SiO₂/Si(001) system with nitrogen incorporation, Si atom (bonded to 1 F at 1.66 Å, 1 N at 1.73 Å and 2 Si at 2.33 to 2.37 Å; bonded to the added F; 1.3 Å into the Si from the interface) at a regular Si-Si bond with added 2 F (charge 0; 1.3 Å into the Si from the interface) in a stack | r2SCAN ΔSCF on HSE06 geometries (remark: atoms' shifts narrowly missed their lab check; one small model of the interface; the frozen core made Si's shifts 12% too large in test molecules) | core-level Si 2p binding-energy shift (relative to the mean line inside the Si without the defect) 1.90 eV